Simulation summary

According to r²SCAN+rVV10, the reaction Mo(MeCp)(CO)2(NO) → O* + C8H7MoNO2* (Mo(MeCp)(CO)2(NO) = dicarbonyl(methylcyclopentadienyl)(nitrosyl)molybdenum) at a full inhibitor layer of acetylacetone (enol) (bound by Hacac → C5H7O2* + ½ H2; 3.4 per nm²), less one molecule per cell, on TiN(100) (clean surface) (in-plane cell area 1.78 nm²) has a reacting N-O distance at the transition state of 1.75 Å, a reacting N-Ti distance at the transition state of 1.94 Å and a reacting O-Ti distance at the transition state of 1.96 Å. According to r²SCAN+rVV10, the reaction Hf(NO3)4 → HfN4O12* (with its ring open) at a full inhibitor layer of acetic acid (bound by AcOH → C2H3O2* + ½ H2; 6.7 per nm²) on bare Cu(111) slab (in-plane cell area 1.48 nm²) (remark: an unconfirmed saddle; the inhibitors move aside, over an unknown barrier) has a reacting N-O distance at the transition state of 1.58 Å, a reacting N-Cu distance at the transition state of 3.26 Å and a reacting O-Cu distance at the transition state of 2.02 Å. At the r²SCAN+rVV10 level, the reaction Hf(NO3)4 → HfN4O12* (with its ring open) at a full inhibitor layer of bis(dimethylamino)dimethylsilane (bound by SiMe2(NMe2)2 → SiC6H17N2* + ½ H2; 1.9 per nm²) on bare Ru(0001) slab (in-plane cell area 1.57 nm²) (remark: the inhibitors move aside, over an unknown barrier) shows a reacting N-O distance at the transition state of 1.80 Å, a reacting N-Ru distance at the transition state of 2.11 Å and a reacting O-Ru distance at the transition state of 3.05 Å.